Simulation summary

Pt monomer at an A step (square microfacet) on Co(0001) by RPBE (remark: the same calculation in r2SCAN+rVV10 missed its lab check on barriers) => diffusion barrier for hops on the terrace above the step 0.161 eV, activation energy for adatom hopping along the foot of the step 0.525 eV, step-down diffusion barrier via the hopping mechanism, relative to the upper-edge site 0.680 eV, step-edge (Ehrlich–Schwoebel) barrier for interlayer hopping, descent saddle minus terrace saddle 0.327 eV, Schwoebel barrier for exchange at the step edge (descent saddle less terrace saddle) -0.049 eV